First-principles data

The reaction Zn-O-H* + GaMe3 → Zn-O-GaMe2* + CH4 (next cycle's ligand exchange; following O-H* + ZnMe2 → O-ZnMe* + CH4 and then O-ZnMe* + H2O → O-Zn(OH)* + CH4; the grafted Zn is bonded to one O and one OH of the surface) on (101) surface of α-cristobalite SiO2 with 4.9 Q³ silanols per nm² (1.63 nm² cell) was studied in HSE06-D3(BJ)//r²SCAN+rVV10 with a ωB97M-V cluster correction (remark: r2SCAN+rVV10 missed its lab check on barriers; a higher saddle may lie on the way; a lower path may exist), where its E(TS) − E(adsorbed reactants) equals 1.34 eV, its relative energy of the TS (separated reactants = 0) equals 0.20 eV and its reverse activation energy relative to the adsorbed products equals 1.53 eV.